Ti substituting for Sc at the coincidence interface of Al3Sc(111) with Ti-terminated TiN(111), Γ = 1/0.87 atoms/nm², 1:4 interface supercell, twisted by 0°, TiN lattice strained -3.4% and -3.4% | RPBE (remark: not checked against measurements; an idealized interface, with no sites tried inside the TiN) | E_seg,min (from a substitutional site in bulk Al3Sc, negative if bound) -0.26 eV
Mo_Al substitutional defect at the Σ3 (112)[1-10] symmetric tilt GB in Al3Sc (L1_2), areal solute density 1/1.64 nm⁻² | GGA-PBEsol (remark: not checked against measurements; the solute relaxes over 1 Å off that site) | E_seg,min (from a substitutional site in bulk Al3Sc, negative if bound) -0.62 eV